| crystal | space group | system | method | remark | calculated bandgap [eV] | expt. |
|---|---|---|---|---|---|---|
| tetragonal Zr2WGe2 | P4/mbm | - | DFT (PBEsol) | - | 0.0 | - |
| trigonal ZrNbC | P3m1 | 1/1 superlattice | DFT (LDA) | - | 0.0 | - |
| KScO2 | P63/mmc | - | hybrid DFT (HSE06) | - | 5.5 | - |
| RhLiZnGa | Pm | 1 + 1 superlattice | DFT (PBEsol) | - | 0.0 | - |
| trigonal ScAgCdP2 | P3m1 | - | DFT (PBEsol) | - | 0.3 | - |
| MnFePtNi3 | Pmmm | 1 + 1 superlattice | DFT (LDA) | - | 0.0 | - |
| Hf2NiCu3Ga2 | P3m1 | - | DFT (r2SCAN) | - | 0.0 | - |
| rhombohedral AcHClI | R3m | - | HSE03 | - | 4.7 | - |
| tetragonal Fe6Sc2N | P4/mmm | - | hybrid DFT (HSE06) | - | 0.0 | - |
| Mg3Cd3SeSTe4 | Cm | 2 + 2 superlattice | DFT (r2SCAN) | - | 1.7 | - |
| hexagonal CaFeRuNi3 | P6/mmm | 2/2 superlattice | PBEsol+DMFT | - | 0.0 | - |
| tetragonal ordered Hg0.5Cd0.5Se | I-42d | - | rSCAN | doubtful: the gap is so narrow that the bands may be crossed or inverted | 0.1 | - |
| cubic ordered Mo0.5W0.5Cr2 | F-43m | 1/1 superlattice | optPBE-vdW | - | 0.0 | - |
| perovskite KTaO3 | - | - | hybrid DFT (HSE06) | doubtful: two programs disagree under PBEsol | 3.5 | band gap 3.5 eV (n-type) |
| hexagonal ordered Ta0.5Nb0.5S2 | P-6m2 | 3/3 superlattice | HSE06+D3(BJ) | - | 0.0 | - |
| orthorhombic LaPdGa2 | Cmcm | - | DFT (r2SCAN) | - | 0.0 | - |